First-principles data

monoclinic K2CeCdO4 in P2/m by r2SCAN meta-GGA => distance to the next valence band 0.01 eV
tetragonal LiYOSe in P4/nmm by r2SCAN meta-GGA => distance to the next valence band 0.00 eV
triclinic C14H13NO2 in P-1 by r2SCAN+rVV10 => distance to the next valence band 0.04 eV
monoclinic Sr3In2As4 in C2/c by r2SCAN+rVV10 => distance to the next valence band 0.39 eV
Ba2ScO3F in P4/nmm by r2SCAN meta-GGA => distance to the next valence band 0.00 eV
monoclinic RbKSiSeS2 in C2/m by r2SCAN+rVV10 => distance to the next valence band 0.06 eV
rhombohedral MgGa2TiO6 in R3 by r2SCAN meta-GGA => distance to the next valence band 0.00 eV
Sb2O(SO4)(TeO3) in P-1 by r2SCAN meta-GGA => distance to the next valence band 0.23 eV
triclinic C24H26N4 in P-1 by r2SCAN+rVV10 => distance to the next valence band 0.01 eV
trigonal InRhTeO6 in P-31c by r2SCAN meta-GGA => distance to the next valence band 0.00 eV
triclinic C18H13AuFP in P-1 by r2SCAN+rVV10 => distance to the next valence band 0.50 eV
monoclinic Na3GaSe3 in P21/c by r2SCAN+rVV10 => distance to the next valence band 0.00 eV
Tl3Ba2PaS6 in C2/m by r2SCAN+rVV10 => distance to the next valence band 0.11 eV
hexagonal NaCaLuH6 in P-6 by r2SCAN meta-GGA => distance to the next valence band 0.18 eV
monoclinic CsYCuBr5 in C2/c by r2SCAN+rVV10 => distance to the next valence band 0.00 eV
tetragonal Ag2CdO4 in I41/a by r2SCAN meta-GGA => distance to the next valence band 0.00 eV
cubic Lu2CdSe4 in Fd-3m by r2SCAN+rVV10 => distance to the next valence band 0.00 eV
monoclinic PbSe2 in C2/m by r2SCAN+rVV10 => distance to the next valence band 0.01 eV
rhombohedral Fr2ICl in R-3m by r2SCAN+rVV10 => distance to the next valence band 0.00 eV
FrNa5P2 in Immm by r2SCAN+rVV10 => distance to the next valence band 0.00 eV
NaPTeO5 in P-1 by r2SCAN meta-GGA => distance to the next valence band 0.23 eV
monoclinic La2AsN in P2/c by r2SCAN+rVV10 => distance to the next valence band 0.00 eV
monoclinic Sn2GeS4 in P21/m by r2SCAN+rVV10 => distance to the next valence band 0.33 eV
rhombohedral Bi2ZnPdO6 in R3 by r2SCAN meta-GGA => distance to the next valence band 0.30 eV
monoclinic FrLiF2 in C2/c by r2SCAN meta-GGA => distance to the next valence band 0.00 eV
CrVO4-type InVO4 by r2SCAN meta-GGA => distance to the next valence band 0.06 eV
monoclinic RbSrPSe4 in P21/m by r2SCAN+rVV10 => distance to the next valence band 0.12 eV
orthorhombic Rb3Br2Cl in Immm by r2SCAN+rVV10 => distance to the next valence band 0.00 eV
monoclinic Cs2CeSc2Se6 in C2/m by r2SCAN+rVV10 => distance to the next valence band 0.01 eV
tetragonal As2O5 in P41212 by r2SCAN meta-GGA => distance to the next valence band 0.00 eV
Tl3Al7S12 in P21 by r2SCAN meta-GGA => distance to the next valence band 0.00 eV
orthorhombic Ag(NH3)CN in Pbcm by r2SCAN+rVV10 => distance to the next valence band 0.02 eV